Computed values

Formula & Symmetry & Functional & Result \\
\hline
Pd4Si & Fdd2 & r2SCAN meta-GGA & minimum Pd–Si interatomic distance 2.32 Å \\
CuMgLa2 & P4/mmm & r2SCAN meta-GGA & minimum La–Cu interatomic distance 3.13 Å; minimum La–Mg interatomic distance 3.49 Å \\
Ga3Ge & P63/mmc & r2SCAN meta-GGA & first-neighbor distance r(Ga–Ga) 2.92 Å; minimum Ga–Ge interatomic distance 2.92 Å \\
AlAu2Ti5 & I4/mmm & r2SCAN meta-GGA & minimum Ti–Au interatomic distance 2.81 Å; minimum Ti–Al interatomic distance 2.87 Å; first-neighbor distance r(Ti–Ti) 2.87 Å \\
Hf2TaAlB8 & P6/mmm & r2SCAN meta-GGA & first-neighbor distance r(B–B) 1.78 Å; minimum Al–B interatomic distance 2.40 Å; minimum Ta–B interatomic distance 2.43 Å; minimum Hf–B interatomic distance 2.47 Å \\
Ni3RhPd & P-1 & r2SCAN meta-GGA & minimum Ni–Rh interatomic distance 2.50 Å; first-neighbor distance r(Ni–Ni) 2.51 Å; minimum Ni–Pd interatomic distance 2.55 Å \\
AgRhMg6 & I4/mmm & r2SCAN meta-GGA & minimum Mg–Ag interatomic distance 2.75 Å; minimum Mg–Rh interatomic distance 2.75 Å; first-neighbor distance r(Mg–Mg) 3.03 Å \\
TmCaKBr6 & P-31c & r2SCAN+rVV10 & minimum Tm–Br interatomic distance 2.75 Å; minimum Ca–Br interatomic distance 2.88 Å; minimum K–Br interatomic distance 3.23 Å \\
AlGaIr2Mn2Ti2 & C222 & r2SCAN meta-GGA & minimum Ir–Al interatomic distance 2.64 Å; minimum Ti–Ir interatomic distance 2.64 Å; minimum Mn–Ga interatomic distance 2.65 Å; minimum Ti–Mn interatomic distance 2.65 Å \\
phosphorus(III) bromide (PBr3) & Pnma & r2SCAN+rVV10 & minimum P–Br interatomic distance 2.24 Å \\
CoMg2La6N & I4/m & r2SCAN meta-GGA & minimum La–N interatomic distance 2.54 Å; minimum La–Co interatomic distance 2.64 Å; minimum La–Mg interatomic distance 3.52 Å \\
Ga2In5Hf4 & P2/m & r2SCAN meta-GGA & first-neighbor distance r(Ga–Ga) 2.63 Å; minimum In–Ga interatomic distance 2.84 Å; minimum Hf–Ga interatomic distance 2.85 Å; first-neighbor distance r(In–In) 2.98 Å \\
Hf2ZrPd4Sb4 & Pm & r2SCAN meta-GGA & minimum Pd–Sb interatomic distance 2.61 Å; minimum Hf–Sb interatomic distance 2.81 Å; minimum Hf–Pd interatomic distance 2.93 Å; minimum Zr–Sb interatomic distance 2.94 Å \\
Mg2C3 & C2/m & r2SCAN meta-GGA & first-neighbor distance r(C–C) 1.32 Å; minimum Mg–C interatomic distance 2.23 Å \\
Zn2Ag2La & I4/mmm & r2SCAN meta-GGA & minimum Ag–Zn interatomic distance 2.60 Å; minimum La–Ag interatomic distance 3.40 Å \\
Ga3NiSc3Ge2 & P-62m & r2SCAN meta-GGA & minimum Ni–Ga interatomic distance 2.51 Å; minimum Ga–Ge interatomic distance 2.61 Å; minimum Sc–Ni interatomic distance 2.67 Å \\